Computed values

With rev-vdW-DF2, we obtain for SnZnO₂ in Pm (at 1 GPa) a distance from oxygen to the furthest atom in its first coordination sphere of 2.137 Å and a relative volume change of -5.806 %. With PBEsol, we obtain for 2H-AlN (-1.5% uniaxial strain along [11-20]) an a-axis lattice constant of 3.112 Å, a c lattice constant of 4.999 Å, a mass density of 3.278 g/cm^3, an average nearest-neighbour interatomic distance of 1.884 Å, a minimum first-shell distance around Al of 1.884 Å and a distance from aluminum to the furthest atom in its first coordination sphere of 1.902 Å. When unstrained AlN (P63mc) is measured, the density is 3.25 g/cm³ (ceramic). When unstrained AlN (hexagonal, P63mc) is measured, a = 3.11, c = 4.979 Å. With HSE06@PBE, we obtain for NaLiS₂ in P3m1 (-1.5% biaxial strain in the (0001) plane) a computed band gap E_g of 2.14 eV. Calculations on anatase-type ZrO₂ in I4₁/amd with LDA yield a computed band gap E_g of 3.85 eV. Experimentally, ZrO2 (phase not stated) has a band gap of 5.6 eV (nominal reported gap). Calculations on AuAg₂Sb₃ in Fmm2 (on the lattice of AuAg2In3) with PBEsol yield an average nearest-neighbour interatomic distance of 2.801 Å and a mean distance d_avg of the 15 nearest atoms from the Sb site of 3.281 Å. Calculations on Ga5AlAs6 in P3m1 (-2.4% biaxial strain in the (0001) plane) with PBEsol yield a lattice strain Δd/d_0 of the (0001) planes of 1.169 %. With PBEsol, we obtain for Ba₂In₂MnO₆ in I4/mmm (remark: doubtful) an electronic DOS in a window of about ±0.4 eV centered on the Fermi energy of 0.165 states/eV per atom and a spin polarisation of the electronic states near the Fermi level of -28.04 %. With PET-OMat-S+D3(BJ) (machine-learned potential), we obtain for NiPS₃ in C2/m (+1% biaxial strain in the (001) plane) an average volume per atom of 18.1 Å³/atom. With PBE, we obtain for BaNi2Ge2 in I4/mmm a mass density of 6.399 g/cm^3, an average nearest-neighbour interatomic distance of 2.596 Å, an a-axis lattice constant of 4.253 Å, a c lattice constant of 11.48 Å and a mean distance d_avg of the 16 nearest atoms from the Ba site of 3.547 Å. With PBEsol, we obtain for a freestanding sheet of LiBr (+3.2% biaxial strain in its plane) a lowest zone-center optical phonon frequency (negative if imaginary) of 61.28 cm⁻¹. Calculations on InPO3 in R32 with r²SCAN (remark: doubtful: it includes the strain energy of another functional's geometry) yield an E_form of -1.04 eV atom⁻¹. With MS2, we obtain for a freestanding sheet of Ga₂SeS (+4.5% biaxial strain in its plane) (remark: doubtful) an IP of 5.97 eV. With LDA, we obtain for rock salt LiCl in Fm-3m (+4.5% biaxial strain in the (110) plane) a lowest zone-center optical phonon frequency (negative if imaginary) of 122.2 cm⁻¹, an average high-frequency dielectric constant of 3.094 and a directionally averaged long-wavelength refractive index of 1.759. In experiments on unstrained LiCl (NaCl structure, Fm-3m), the electronic permittivity is 2.75 (290 K). In experiments on unstrained LiCl (NaCl type, Fm-3m), the refractive index is 1.662 (at 589 nm, 291 K). Calculations on LiBiI₄ in Imma (+0.5% biaxial strain in the (001) plane) with r²SCAN yield a harmonic average of the effective mass of holes over crystal directions of 0.796 m₀, an elastic strain energy of 0.095 meV atom⁻¹ and an average in-plane stress (σ_xx + σ_yy)/2 (tensile > 0) of 0.100 GPa. With PBEsol, we obtain for Ni₃SeO₆ in R3 (+1% biaxial strain in the (10-10) plane, other dimensions held) (remark: not the ground state) a magnetic moment of 0.59 μ_B/atom. With HSEsol, we obtain for a freestanding sheet of HfZrSe₄ a computed min. direct gap of 1.032 eV.